Formula; Symmetry; System; Theory; Remark; Result
IrSi3As2; P1; -; DFT (r2SCAN); signs depend on the cell's orientation; "optical-phonon contribution to the Pockels tensor element r33 0.42 pm/V; optical-phonon contribution to the Pockels tensor element r31 0.21 pm/V; optical-phonon contribution to the Pockels tensor element r53 0.05 pm/V; optical-phonon contribution to the Pockels tensor element r21 0.29 pm/V; optical-phonon contribution to the Pockels tensor element r11 0.20 pm/V; optical-phonon contribution to the Pockels tensor element r23 0.23 pm/V"
LiHoGe; P-62m, no. 189; -; r2SCAN with spin–orbit coupling; The undoped crystal's own electrons and holes change the coefficient by 10 μV/K or more up to 10²⁰ per cm³ at 300 K, up to 10²⁰ at 600 K and up to 10²¹ at 900 K, and the second set's often at heavier doping and lower temperature too. Those values, of which some even have their sign reversed, hang on the overlap, and on giving electrons and holes the same relaxation time. r2SCAN can close a real gap. In the DFT code and without spin-orbit coupling, HSE06 gives these bands no gap; "σ/τ at zero doping and T = 300 K 13 ×10¹⁸ per Ω m s; σ/τ at zero doping and T = 600 K 18 ×10¹⁸ per Ω m s; σ/τ at zero doping and T = 900 K 24 ×10¹⁸ per Ω m s"
SrCa2S3; Immm, no. 71; at 300 kelvin; DFT (r2SCAN); -; "median mean free path of heat carriers 34 nm; median phonon group velocity (heat-carrying modes) 3.0 km s⁻¹; thermal-conductivity-weighted median phonon lifetime 12 ps"
Sr2Sb; I4/mmm; -; r2SCAN with spin–orbit coupling; The undoped crystal's own electrons and holes change the coefficient by 10 μV/K or more up to 10²⁰ per cm³ at 300 K, up to 10²¹ at 600 K and up to 10²¹ at 900 K, and the second set's often at heavier doping and lower temperature too. Those values, of which some even have their sign reversed, hang on the overlap, and on giving electrons and holes the same relaxation time. r2SCAN can close a real gap. HSE06 gives these bands no gap; "σ/τ at zero doping and T = 300 K 23 ×10¹⁸ per Ω m s; σ/τ at zero doping and T = 600 K 29 ×10¹⁸ per Ω m s; σ/τ at zero doping and T = 900 K 32 ×10¹⁸ per Ω m s"
K2Cu(CO3)2; Fdd2, no. 43; -; DFT (r2SCAN); -; "u_rms(K) along a at 298 K 0.139 Å; rms vibrational amplitude of K in the b direction at 298 K 0.128 Å; rms vibrational amplitude of potassium in the c direction at 298 K 0.151 Å; u_rms(Cu) along a at 298 K 0.111 Å; rms vibrational amplitude of Cu in the b direction at 298 K 0.087 Å; rms vibrational amplitude of copper in the c direction at 298 K 0.124 Å"
beta-gallium monosulfide; -; -; r2SCAN+rVV10; -; "compressive thermal stress along a per unit temperature rise in a fixed cell at 300 K 1.3 MPa/K; thermal pressure slope ∂P_th/∂T along b at 300 K 1.3 MPa/K; compressive thermal stress along c per unit temperature rise in a fixed cell at 300 K 0.55 MPa/K"
K6MgO4; P63mc, no. 186; -; DFT (r2SCAN); -; "mean on-site interatomic force constant (IFC) for K 50 N/m; mean on-site interatomic force constant (IFC) for Mg 192 N/m; mean on-site interatomic force constant (IFC) for O 88 N/m"
GdLu3S6; P21/m, no. 11; -; DFT (r2SCAN); -; "u_rms(S) along a at 298 K 0.084 Å; rms vibrational amplitude of S in the b direction at 298 K 0.085 Å; rms vibrational amplitude of sulfur in the c direction at 298 K 0.083 Å"
RbEu2Br5; I4/mcm; -; r2SCAN+rVV10; -; "rms vibrational amplitude of rubidium in the c direction at 298 K 0.144 Å; root-mean-square displacement of rubidium perpendicular to the c axis at 298 K 0.167 Å; rms vibrational amplitude of europium in the c direction at 298 K 0.147 Å; root-mean-square displacement of europium perpendicular to the c axis at 298 K 0.112 Å; rms vibrational amplitude of bromine in the c direction at 298 K 0.139 Å; root-mean-square displacement of bromine perpendicular to the c axis at 298 K 0.131 Å"
La2OS2; P21/c, no. 14; at 300 kelvin; DFT (r2SCAN); -; "κ_ph ∥ a 2.9 W m⁻¹ K⁻¹; phonon thermal conductivity along b 3.6 W m⁻¹ K⁻¹; LTC along the c-axis 3.3 W m⁻¹ K⁻¹"
TlSc3(BO3)4; R32, no. 155; -; DFT (r2SCAN); -; "highest lattice vibrational frequency 1407 cm^-1; highest zone-center longitudinal optical phonon frequency 1388 cm^-1; average phonon frequency 519 cm^-1; Debye temperature θ_D from the average phonon frequency 997 K; maximum phonon gap 190 cm^-1; phonon zero-point energy E_ZP 96.6 meV/atom"
MgCdSe2; R3m; -; r2SCAN+rVV10; -; "distance to the convex hull 15 meV/atom; cohesion energy 3.22 eV per atom; calculated density 4.50 g/cm^3"